Computed values

MgYAu2 (Fm-3m), Cd at the Mg position, on 1 of 8 sublattice sites | hybrid DFT (HSE06) | density of states within about 0.4 eV of the Fermi level: 0.455 states/eV per atom
ordered Sr0.5Ca0.5Bi3 (P4/mmm), Ge at the Bi position (next to 8 Bi and 4 Sr), on 1 of 24 sublattice sites | LAK (remark: doubtful: it includes the strain energy of another functional's geometry) | substitution energy: 0.39 eV
Sb2S3 (P-1) | SCAN | calculated smallest direct gap: 2.316 eV; vs experimental value: Sb2S3 (Pnma): smallest direct gap 1.72 eV (single crystal, direct, optical absorption)
Ba2Pt6GeAs (R-3m) | OFR2 (remark: doubtful: it includes the strain energy of another functional's geometry) | formation energy: -0.68 eV per atom
ScGe3 (Cmcm), neutral B in an interstitial position, 32-atom supercell, Sc-rich conditions | r2SCAN+D3(BJ) (remark: doubtful: it includes the strain energy of another functional's geometry) | formation energy: 1.33 eV
MgZr2Ir3 (P4/mmm), (101) surface plane, 12.4-Å-thick slab | rMS-RPBEl | work function: 3.42 eV
Sn7Si (P-4m2) | PET-OMat-S (machine-learned potential) | volume: 34.5 Å³ per atom
ordered InSe0.75S0.25 (Pmm2), neutral Li in an interstitial position, supercell of 32 atoms | r2SCAN+D3(BJ) | largest shift of a host atom: 0.190 Å
anticotunnite Cs2S, (001) surface plane, 15.4-Å-thick slab | hybrid DFT (HSE06) | ionization energy: 3.12 eV
ordered Ga0.2Al0.8N (I-4), (100) surface plane, 3.5-Å-thick slab | rSCAN | electron affinity: 4.85 eV
Sc4AgZnGa2 (R-3m), Ti at the Sc position (8-fold site), on 1 of 16 sublattice sites | r2SCAN+D3(BJ) | density of states within about 0.4 eV of the Fermi level: 0.594 states/eV per atom | spin polarisation near the Fermi level: 0.02 % | largest spin moment on one atom: 1.310 μB
Ag4Cu5 (Cm), Co at the Cu position (site 2 of 5), on 1 of 20 sublattice sites | DFT (r2SCAN) | lattice constant a: 3.997 Å | lattice constant b: 3.994 Å | lattice constant c: 16.00 Å | mean distance from the doped site to its 13 nearest neighbours: 2.692 Å | change in volume per atom: 0.124 %
NP-LaPdSn | DFT (r2SCAN) | volume: 24.6 Å³ per atom
CaInBr3, (010) slab, thickness ~14 Å, Li replacing the outermost In atoms | DFT-LDA | electron affinity: 3.13 eV
TaNbSn (I4mm) | PET-MAD-S 1.6 (machine-learned potential) | lowest optical phonon at the zone centre (negative if imaginary): 130.8 cm⁻¹
TaW3S4Se4 (Imm2) | r2SCAN+D3(BJ) | density of states within about 0.4 eV of the Fermi level: 0.264 states/eV per atom
MgZnV2O6 (Amm2) | LDA+U | largest spin moment on one atom: 0.748 μB
ordered InP0.125As0.375Sb0.5 (Cm) | DFT (r2SCAN) | calculated gap between filled and empty levels: 0.000 eV
Mo2SSe2Te (Cm), sheet, 4 layers | DFT-LDA (remark: doubtful) | electron affinity: 4.32 eV
La3Ni2Ge2 (Immm) | r2SCAN+rVV10 | calculated band gap: 0.00 eV
MoRh3Zn2 (P4/mmm) | BEEF-vdW | density of states within about 0.2 eV of the Fermi level: 0.640 states/eV per atom
Cs2InBiI6 (R-3), (10-10) surface plane, 5.1-Å-thick slab | r2SCAN+D3(BJ) | surface energy: 0.19 J/m²
Y2Pt6Si (C2/m), (110) surface plane, 9.5-Å-thick slab | vdW-DF3-opt1 | density of states within about 0.2 eV of the Fermi level: 0.487 states/eV per atom
CaSc2Zn9 (C2/m), (100) surface, 4.3 Å film | BLYP (remark: doubtful: it includes the strain energy of another functional's geometry) | surface energy: 1.06 J/m²
RuRh2Pt6 (C2/m), neutral Pt vacancy (next to 6 Pt, 5 Rh and 1 Ru), 36-atom simulation cell, with respect to the elemental phases | DFT (PBEsol) | formation energy: 1.39 eV
Ti2As (P31m), Ta at the Ti position (11-fold site), on 1 of 18 sublattice sites | DFT (PBEsol) | substitution energy: 0.83 eV
Fr2WOCl5 (I4mm), (100) surface plane, 14.3-Å-thick slab | HISS | work function: 4.91 eV
CaCdCu4O6 (Pmm2) | DFT (PBEsol) | volume: 11.9 Å³ per atom
La3P2S (P-3m1), neutral P vacancy, supercell of 54 atoms | DFT (PBEsol) | density of states within about 0.4 eV of the Fermi level: 0.391 states/eV per atom
RhCo5Pt2 (I4/mmm), neutral Pt-on-Co antisite defect (next to 8 Co and 4 Pt), supercell of 32 atoms | PBEsol+DMFT | largest lasting moment of a d shell in the paramagnet: 1.052 μB | largest instantaneous moment of a d shell: 1.720 μB
MoPtNi2 (I4/mmm), neutral Ni vacancy, 32-atom simulation cell, with respect to the elemental phases | vdW-DF-cx (remark: doubtful: it includes the strain energy of another functional's geometry) | formation energy: 2.05 eV
ScHfZn2, (110) film, about 9 Å thick | DFT (PBEsol) | lattice constant a: 4.632 Å | lattice constant b: 6.551 Å | mean distance to the nearest neighbour: 2.789 Å | height between the outermost atoms: 7.034 Å